Crystal, Space group, Case, Method, Remark, Result
a-InGaZnO4 at a low density of 5.53 g/cm³, -, "O vacancy holding one H (charge 0; as H on metal; the missing O was bonded to 2 In and 1 Ga; nearest metals In at 1.9 Å, Ga at 2.0 Å, In at 2.2 Å, Zn at 3.9 Å and Zn at 3.9 Å)", DFT-HSE06, not checked against measurements; a learned potential made the glass, energy relative to the average of the states with one more and one fewer electron (positive means this form is never stable) 0.68 eV
substrate-free 1L-InSe with one adsorbed Pd atom, -, -, DFT-HSE06, the carrier is lower when delocalised; such values missed their lab check, transition level ε(-1/0) measured from the VBM 2.66 eV; transition level ε(-1/0) measured down from the CBM -0.39 eV; (0/-1) charge transition level relative to the vacuum level -3.78 eV
amorphous In-Ga oxide (In:Ga = 1:2), -, "O atom (bonded to 4 Ga; 3.38 Å from the defect) at interstitial H (charge -1; as H on metal; nearest metals Ga at 1.5 Å, Ga at 2.2 Å, Ga at 2.8 Å, Ga at 3.1 Å and Ga at 3.7 Å)", HSE06 on r2SCAN geometries, such values missed their lab check; a learned potential made the glass; usually not the lowest form at this charge; includes a lasting rearrangement of the glass, C_Q(¹⁷O) 3.09 MHz
"O-deficient, Pb-doped monoclinic Hf0.5Zr0.5O2 (P21/c), 6.25% of cation sites holding Pb and 3.12% of O sites empty for charge neutrality", -, "zero external stress, random alloy modelled by one Hf15Zr15Pb2O62 SQS", DFT-PBEsol, not checked against measurements, E − E_Pca2_1 -30.2 meV per formula unit
Zn at the Σ11 (332)[1-10] symmetric tilt grain boundary in bcc Mo, -, "solute replacing Mo at 3.8 Å from the GB plane, coverage of 1 atom per 0.93 nm²", DFT-r2SCAN, this method missed its lab check, segregation energy relative to a substitutional site in bulk Mo (negative = favorable segregation) -0.04 eV
PbNbS2, P63/mmc, r2SCAN structure, r2SCAN+SOC + Boltzmann transport with a constant relaxation time, the same calculation in r2SCAN missed its lab check on Hall coefficients for a constant mean free path; so anisotropic that a polycrystal's value can lie far from the mean, "ordinary R_H at 295 K (H ∥ a, low-field limit, negative if electron-like) 2.53 ×10⁻¹⁰ m³/C; low-field ordinary R_H (295 K, H ∥ c) 1.20 ×10⁻¹⁰ m³/C; direction-averaged initial slope dρ_H/dB of the ordinary Hall resistivity at 295 K (negative if electron-like) 2.09 ×10⁻¹⁰ m³/C"
amorphous In-Ga-Zn-O (In:Ga:Zn = 1:3:2), -, "O atom (bonded to 2 Ga and 1 Zn; to 3 Ga and 1 Zn without the defect; 3.53 Å from the defect) at interstitial H (charge -1; as a hydroxyl; nearest metals Zn at 2.4 Å, In at 2.7 Å, Ga at 2.7 Å, Zn at 2.7 Å and In at 2.8 Å)", LAK on r2SCAN geometries, "such values missed their lab check; a learned potential made the glass; metals trap two of the electrons, and in HSE06 such forms are almost never as stable as charge +1; includes a lasting rearrangement of the glass", C_Q(¹⁷O) -3.66 MHz
4-layer MoSe2 slab with stacking order AbA-BcB-AbA-BaB, -, "site order: bottom to top, uppercase = anion", HSE06 on r2SCAN+rVV10 geometries, not checked against measurements, mean on-site electrostatic potential of layer 2 with respect to that of layer 1 (layers labeled from the bottom) -36.8 mV; mean on-site electrostatic potential of layer 3 with respect to that of layer 2 (layers labeled from the bottom) 45.1 mV; mean on-site electrostatic potential of layer 4 with respect to that of layer 3 (layers labeled from the bottom) -7.3 mV
Cl-terminated Si(100)-(2×1) (one Cl per dimer atom), -, "O atom (bonded to Ru, and to Si of the surface; one of 2 alike) of intact adsorbed RuO4, adsorbed at a surface density of 0.85 × 10¹⁴ per cm²", PBEsol ΔSCF on r2SCAN+rVV10 geometries, "its lab check passed, but had no case like this; at best metastable, as a reacted form is lower; a bond of the surface opens; less sure, as electrons probably drifted into a level that the hole pulls down", oxygen 1s ionisation energy referred to the adsorbate-free surface's vacuum level after calibration against a single measured line 536.51 eV
CH3NH2 adsorbed on Rh(111), -, -, r2SCAN+rVV10//rev-vdW-DF2, the same calculation in rev-vdW-DF2 missed its lab check on binding energies; the slab's lower magnetic state isn't used, adsorption free energy in the harmonic approximation at 200 °C and 10 Pa -0.25 eV; adsorption free energy in the harmonic approximation at 300 °C and 10 Pa 0.00 eV; adsorption free energy in the harmonic approximation at 400 °C and 10 Pa 0.24 eV
an isolated pair of neutral Cu and Ir atoms, -, "lowest electronic state found, relative to the separate atoms", scalar-relativistic r2SCAN, not checked against measurements, interaction energy at a separation of 0.35 Å 7829.4 eV; interaction energy at a separation of 0.4 Å 5298.6 eV; interaction energy at a separation of 0.45 Å 3716.2 eV; interaction energy at a separation of 0.5 Å 2671.6 eV; interaction energy at a separation of 0.6 Å 1412.8 eV; interaction energy at a separation of 0.7 Å 764.6 eV
otherwise clean (10-10)-oriented GaN surface, -, "reaction C2H5* → H* + C2H4(g) (β-hydride elimination; the group's β H atom goes to a surface Ga atom that is two bonds from its site) at two bonded surface atoms (Ga-C2H5 and N-H), in-plane supercell area 1.32 nm²", rev-vdW-DF2//r2SCAN+rVV10, not checked against measurements, "barrier height 1.42 eV; reverse activation energy from the adsorbed products 0.12 eV; overall barrier height, largest energy difference between any state and a later, higher one, counting desorption 2.07 eV"
cleavage of the Ge–Si bond by HF in water for the GeH(OH)2-SiH3 cluster model of SiGe, -, "3 additional explicit H₂O, etchant at 1 mol L⁻¹, associative reaction path", ωB97M-V/SMD//B3LYP-D4, this method missed its lab check, electronic energy of the reactant complex relative to the isolated reactants -37.8 kJ/mol; electronic energy of the first transition state (Ge–F bond formation with 2 hydrogen transfers) with respect to the isolated reactants 2.0 kJ/mol; electronic energy of adduct IM1 with respect to the separated reactants -10.7 kJ/mol; second-step (Ge–Si bond scission) transition-state electronic energy relative to the reactants at infinite separation 104.3 kJ/mol; electronic energy of the post-cleavage intermediate Int2 (new ligand on the central atom) relative to the separated-reactant asymptote 104.0 kJ/mol; electronic energy of TS3 (2 H transfers) relative to the separated reactants 108.9 kJ/mol
CCHC(CHC)CHC* fragmentation step giving CCHCCHC* + CHC* on an Ni(111) slab, -, -, optB88-vdW//rev-vdW-DF2, the same calculation in rev-vdW-DF2 missed its lab check, "E_TS − E_IS, with the adsorbed reactant as initial state 1.31 eV"
α-cristobalite SiO2(101) surface with a single-silanol density of 4.9 nm⁻², -, "reaction O-SiMe3* + H2O → O-H* + SiMe3(OH) (inhibitor's displacement; following O-H* + SiMe3(NMe2) → O-SiMe3* + HNMe2; the grafted Si is bonded to one O of the surface), in-plane supercell area 1.63 nm²", transition-state theory on ωB97M-V//r2SCAN+rVV10, not checked against measurements, "log10(rate/s⁻¹) per free site from the gas at 1 Torr, 100 °C -14.2; log10(rate/s⁻¹) per free site from the gas at 1 Torr, 200 °C -11.0; log10(rate/s⁻¹) per free site from the gas at 1 Torr, 300 °C -8.8; log10(rate/s⁻¹) per free site from the gas at 1 Torr, 400 °C -7.3; log₁₀ of the first-order rate constant for reaction from the adsorbed state, in s⁻¹, at 100 °C -10.8; log₁₀ of the first-order rate constant for reaction from the adsorbed state, in s⁻¹, at 200 °C -6.0"
the gas-phase dissociative ionization e⁻ + HfI(NMe2)3 → HfI(NMe2)2 + NMe2⁺ + 2 e⁻, -, -, r2SCAN-D4//ωB97X-D3(BJ), "not checked against measurements; a ground state's spin is unsure; the ion is taken intact, though it has a lower isomer", thermodynamic energy threshold E_thr at 0 K 12.65 eV
amorphous In-Ga-Zn oxide (In:Ga:Zn = 1:3:6), -, "O atom (bonded to 1 In, 1 Ga and 2 Zn; 2.93 Å from the defect) at an O vacancy holding one H (charge +1; as H on metal; the missing O was bonded to 1 In, 2 Ga and 1 Zn; nearest metals Ga at 1.8 Å, Zn at 1.9 Å, In at 2.6 Å, Ga at 2.9 Å and Ga at 3.3 Å)", DFT-r2SCAN, such values missed their lab check; a learned potential made the glass; includes a lasting rearrangement of the glass, C_Q(¹⁷O) 2.30 MHz; quadrupolar asymmetry 0.47
the aqueous cleavage of the Si-O bond of SiH2(OH)-OSiH3 (a cluster model of hydrogen silsesquioxane) by HF, -, "3 further explicit waters, etchant at 1 mol/L, associative path", ωB97M-V/SMD//B3LYP-D4, this method missed its lab check, "electronic energy of the reactant complex relative to the isolated reactants -28.1 kJ/mol; electronic energy of the first transition state (Si–F bond formation with 2 hydrogen transfers) with respect to the isolated reactants -9.6 kJ/mol; electronic energy of adduct IM1 with respect to the separated reactants -20.8 kJ/mol; ΔE_elec of the H-transfer transition state TS2 vs. separated reactants -19.9 kJ/mol; electronic energy of the second intermediate (adduct) relative to the isolated reactants -29.2 kJ/mol; relative electronic energy of TS3 (Si-O scission, separated reactants set to zero) -24.8 kJ/mol"
formation of cyclo[C(CH2CH3)CH2CHCHCHCH]* and H* from cyclo[C(CH2CH3)CH2CH2CHCHCH]* on the Ru(10-11) facet, -, -, rev-vdW-DF2, not checked against measurements, ΔE_rxn (species adsorbed separately) -0.65 eV
amorphous Al2O3 surface bearing 7.2 OH groups per nm², -, "tetrakis(dimethylamido)hafnium adsorbed on a full inhibitor layer of aniline (bound by aniline + OH* → C6H6N* + H2O; 4.5 per nm²), less one molecule per cell,, in-plane cell area 1.11 nm²", rev-vdW-DF2//r2SCAN+rVV10, not checked against measurements; one patch of a glass that a learned potential made; the slab has a lower form, "energy of molecular adsorption, with negative values meaning bound -0.62 eV"
γ-CuTi-type ZrAg, -, structure optimized with r2SCAN, HSE06 + Boltzmann transport with a constant mean free path, not checked against measurements, "[ρ(B) − ρ(0)]/ρ(0) (orbital, B ⊥ J, mean of three axes, Bλ = 100 T nm) 0.46 %; [ρ(B) − ρ(0)]/ρ(0) (orbital, B ⊥ J, mean of three axes, Bλ = 1000 T nm) 21 %; orbital LMR at B × MFP = 100 T nm (mean of three axes) 0.26 %; orbital LMR at B × MFP = 1000 T nm (mean of three axes) 10 %"
Si2ON2, Cmc21, Ca on Si's site, DD-RSH-CAM, this charge state isn't settled, "distance between Ca and its nearest neighbor O in the -1 charge state 2.03 Å; distance of the Ca atom from the lattice site, charge -1 0.93 Å; distance between Ca and its nearest neighbor O in the -2 charge state 2.03 Å; distance of the Ca atom from the lattice site, charge -2 0.42 Å"
Al(111)-supported Ni6 cluster, -, -, r2SCAN+rVV10, "this method missed its lab check; reactions weren't searched for, so a lower one may exist", energy of the configuration with broken surface bonds relative to the lowest-energy intact one -4.37 eV
free-standing (-101) slab of monoclinic (P21/c) HfO2 with 8 cation layers, -, "HCl adsorbed on both faces, 1 per 35 Å² on each", r2SCAN+rVV10, not checked against measurements; sensitive to the arrangement of H; the k-mesh can miss a band edge, ionisation energy (mean of both faces) 8.03 eV; electron affinity χ (two-surface average) 3.46 eV; calculated energy band gap (counting any surface states) 4.57 eV